Simulation summary

Compound; Space group; Case; Theory; Remark; Result; measured
SbTaSe4; Cmmm, No. 65; -; MACE-MPA-0 (machine-learned potential); -; volume 27 Å³ per atom; -
rutile TiO2; P42/mnm; +4.5% shear strain between [001] and [100]; GW (G0W0@PBE); -; theoretical smallest direct gap 3.223 eV; unstrained TiO2 (rutile, P42/mnm): smallest direct gap 3.2 eV
B1 hafnium(III) nitride; -; +2.4% (001) biaxial strain; PET-OMat-S (machine-learned potential); -; "energy relative to the unstrained cell 22.34 meV/atom; mean in-plane stress, positive in tension 12.07 GPa"; -
TaNbP2; P3m1, No. 156; -; PBE; doubtful; density of states within about 0.2 eV of the Fermi level 0.421 states/eV per atom; -
Ga2AlP3; I-4m2, No. 119; -2.4% (001) biaxial strain; GFN1-xTB (tight binding); -; "energy relative to the unstrained cell 8.868 meV/atom; mean in-plane stress, positive in tension -2.764 GPa"; -
rutile magnesium difluoride; -; -1.2% (001) biaxial strain; PBE+D3; -; lowest optical phonon at the zone centre (negative if imaginary) 32.13 cm⁻¹; -
SbVTe4; P-6m2, No. 187; -; LDA; -; net magnetic moment 0.1 μB per atom; -
AgCuAl; P3m1, No. 156; -; WC; -; theoretical band gap 0.0 eV; -
Ti8C5; R-3m; -; PBE; -; volume 12 Å³ per atom; -
HfW; Cmmm, No. 65; -; r2SCAN; -; bulk modulus 190 GPa; -
C2Si3; C2/m; -; PBEsol; -; volume 12 Å³ per atom; -
PtCu3; P4/mmm, No. 123; -; r2SCAN; -; "density of states within about 0.2 eV of the Fermi level 0.313 states/eV per atom; mean Fermi velocity 8.594 10⁵ m/s"; -
Al5As4Sb; I-4m2, No. 119; -1% (001) biaxial strain; PET-MAD-S 1.6 (machine-learned potential); -; "energy relative to the unstrained cell 1.487 meV/atom; mean in-plane stress, positive in tension -0.995 GPa"; -
InSe (indium(II) selenide); -; freestanding sheet, in-plane εxx = εyy = +3%; LDA; -; mean electron effective mass 0.16 electron masses; -
Sc2Ge2Se5; -; freestanding sheet; r²SCAN+rVV10; -; ionization potential 5.8 eV; -
V3SSe2Te3; -; freestanding sheet; PBEsol; -; "spin polarisation near the Fermi level 8.80 %; largest spin moment on one atom 0.976 μB"; -
GeHf5N8; Pm; -; HSE03; -; theoretical smallest direct gap 2.188 eV; -
Y3Sc2Al2N7; R3m, No. 160; -1% (0001) biaxial strain; PBE; -; "lattice constant a 3.218 Å; lattice constant c 55.40 Å; density 5.100 g/cm³; mean distance to the nearest neighbour 2.253 Å; shortest distance from Y to its first shell of neighbours 2.358 Å; longest distance from Y to its first shell of neighbours 2.369 Å"; -
MgCuO2; Cm; -; PBE; -; "density 4.127 g/cm³; mean distance to the nearest neighbour 1.974 Å; lattice constant a 11.89 Å; lattice constant b 3.266 Å; lattice constant c 5.630 Å; β of the conventional cell 118.1 °"; -
InBi3Te3; R3m, No. 160; +1% (0001) biaxial strain; PBE+D3(BJ); -; "lattice constant a 4.353 Å; lattice constant c 41.46 Å; density 8.233 g/cm³; mean distance to the nearest neighbour 3.095 Å; shortest distance from In to its first shell of neighbours 2.995 Å; longest distance from In to its first shell of neighbours 3.246 Å"; -
GeTiO3; Pm-3m, No. 221; -; PBEsol; doubtful; mean electron effective mass 0.27 electron masses; -
rock-salt NaF; Fm-3m; -1% uniaxial strain along [110]; LDA; -; "energy relative to the unstrained cell 0.303 meV/atom; uniaxial stress, positive in tension -0.847 GPa"; -
Tl3TaSe4 (thallium tantalum selenide); I-43m, No. 217; -; revTPSS; -; hole mass (harmonic mean over directions) 0.754 m_e; -
CrTaS2Se2; P3m1, No. 156; -; rev-vdW-DF2; -; volume 19 Å³ per atom; -
LiMg2; P6_3/mmc, No. 194; uniaxially strained by -1% along [0001]; PBEsol; -; volume 21 Å³ per atom; -
Hf2ZrS2Se4; Cm; at 2 GPa; r²SCAN+D3(BJ); -; "lattice constant a 13.39 Å; lattice constant b 3.685 Å; lattice constant c 8.672 Å; density 6.629 g/cm³; mean distance to the nearest neighbour 2.581 Å; shortest distance from Zr to its first shell of neighbours 2.543 Å"; -
Sr2FeBiO6; Fm-3m; -; RPBE; "not the ground state; doubtful: it includes the strain energy of another functional's geometry"; formation energy -1.7 eV per atom; -
MgMnSe2; Cm; on the lattice of MgMnS2; PBE+U; -; largest spin moment on one atom 4.385 μB; -
HfMoCN; P3m1, No. 156; -; PBEsol; -; formation energy -0.6 eV per atom; -
Al3V3N8; P-6; +1.6% uniaxial strain along [1-100], other dimensions held; PBEsol; -; "mean distance to the nearest neighbour 1.783 Å; shortest distance from N to its first shell of neighbours 1.733 Å; longest distance from N to its first shell of neighbours 1.944 Å"; -
Na3BN2; P2_1/c, No. 14; -0.8% (100) biaxial strain; HSE06@PBE; -; theoretical smallest direct gap 3.065 eV; -
GeSi2O6; C222, No. 21; uniaxially strained by +1% along [100], zero transverse strain; GLLB-SC; -; theoretical smallest direct gap 8.198 eV; -